hybrid DFT (HSE06) gives As₅BGa₄ (I4̄m2) (+2% axial strain in the [100] direction) a calculated direct gap Eg,dir of 1.045 eV, a strain energy of 3.460 meV per atom and a σ_uniaxial (tensile > 0) of 2.619 GPa.

SevenNet-0 (machine-learned potential) predicts that Ag₈F₆S (R3̄) has a ΔHf of -0.8 eV/atom.

DFT (r2SCAN) gives ordered Mo₁.₅W₀.₅N (Pmm2) an average distance from W to its 2 nearest neighbors of 2.128 Å.

SG4 gives Mg₅PdZn (P4/mmm) a lowest zone-centre optic mode frequency (negative when imaginary) of 99.08 1/cm.

DFT (LDA) predicts that Co3Ni (Pm-3m) (at 1.5 GPa) has an electronic density of states near the Fermi level (within about 0.2 eV) of 1.074 states/eV per atom, a mean Fermi velocity ⟨vF⟩ of 2.882 10⁵ m/s, an electron spin polarization in an energy window around EF of -67.34 % and a largest local magnetic moment (spin contribution) of 1.593 Bohr magnetons.

DFT (r2SCAN) gives AsBr₄Fr₂I (I4mm) (remark: doubtful) a hole effective mass (harmonic mean over directions) of 2.051 mₑ.

DFT (PBEsol) gives AgAl₅ (P2/m) a lowest zone-centre optic mode frequency (negative when imaginary) of 79.97 1/cm.

DFT (r2SCAN) gives Ba₄Ca₄GaSn₃ (P1) a crystallographic density Dx of 4.036 g/cc, a ⟨dNN⟩ of 3.293 Å, a lattice parameter a of 7.868 Å, a b lattice parameter of 8.060 Å, a lattice parameter c of 8.779 Å and an average distance from Ga to its 11 nearest neighbors of 3.474 Å.

HSE03 gives tetrapalladium sulfide (P4̄2₁c) (+3.6% axial strain in the [100] direction) a volume of 15 Å3/atom.

DFT (PBEsol) gives Bi₂KMg₄Sb (P4/mmm) (+1.6% axial strain in the [001] direction) (remark: without LO-TO splitting) a highest Γ-point phonon frequency of 263 1/cm.

DFT (PBEsol) predicts that FrScSe₂ (R3̄m) (keeping the FrLuSe₂ lattice) has a total (electronic + ionic) dielectric constant of 19.

DFT (r2SCAN) gives Ra2CdSeO6 (Fm-3m) (remark: doubtful: the gap is so narrow that the bands may be inverted) a hole effective mass (harmonic mean over directions) of 2.003 mₑ.